MoPt2 in Immm by PET-MAD-S 1.6 (machine-learned potential) -> formation energy -0.4 eV/atom
Pb3S2Se in P-3m1 by DFT-PBE (remark: without LO-TO splitting) -> highest zone-center phonon 220 cm-1